First-principles data

Compound  Case  Functional  Remark  Result
Si(111) with every top Si atom bearing a single H  etch step (*Si)3SiH + HBr(g) → (*Si)2SiHBr + *SiH (HBr breaking the Si-Si back bond), 1.15 nm² cell  ωB97M-V//r²SCAN+rVV10 with a CCSD(T) cluster correction  not checked against measurements  energy of adsorption before the reaction step (negative if bound) -0.14 eV; energy change from the separated reactants to the product 0.00 eV
α-cristobalite SiO2(101) with a surface fluorine density of 4.9 nm⁻²  etch step (*O)2SiF2 + CHF3(g) → (*O)SiF3 + *OCHF2 (CHF3 breaking the Si-O back bond; once the site has reacted with 1 HF), 1.63 nm² cell  rev-vdW-DF2//r²SCAN+rVV10  not checked against measurements  energy change on adsorption of the intact reactant (negative if bound) -0.21 eV; E_rxn (product minus isolated reactants) 0.15 eV; relative energy of the product at the best site found (separated reactants as zero) -0.11 eV
Si0.5Ge0.5(100)(2×1)-H with all dimer atoms singly H-terminated  reaction Si-H* + SiH(NMe2)3 → Si-SiH(NMe2)2* + HNMe2 (ligand exchange on a hydrogen-ended surface), 1.22 nm² cell  HSE06-D3(BJ)//r²SCAN+rVV10  not checked against measurements; one random arrangement of the alloy  energy of adsorption before reaction, with negative values for bound states -0.71 eV; E(separated products) − E(separated reactants) -0.15 eV; reaction energy from separated reactants to adsorbed products, before desorption 0.04 eV
hydroxylated β-Ga2O3(010), with 5.8 terminal OH and 5.8 bridging OH per nm²  reaction O-H* + Sn(tBu)(NMe2)3 → O-Sn(tBu)(NMe2)2* + HNMe2 (first ligand exchange), 1.37 nm² cell  ωB97M-V//r²SCAN+rVV10  not checked against measurements  energy of adsorption before reaction, with negative values for bound states -1.37 eV; energy of reaction from isolated reactants to isolated products, at the best site identified -1.50 eV
a-Si3N4 surface model with 4.3 NH2 sites and 4.3 NH sites per nm²  etch step (*N)3Si(NH2) + HF(g) → (*N)2SiF(NH2) + *NH (HF breaking the Si-N back bond, with a neighbouring group of the surface as the proton's relay), at the Si that starts bonded to N at 1.73, N at 1.73, N at 1.79 and N at 1.79 Å, whose 1.79 Å bond breaks, 1.16 nm² cell  rev-vdW-DF2//r²SCAN+rVV10  not checked against measurements; one patch of a glass that a learned potential made; one site of one small amorphous model; the surface is metastable, as it has a lower form  energy change on adsorption of the intact reactant (negative if bound) -0.97 eV; relative energy of the product at the best site found (separated reactants as zero) -1.98 eV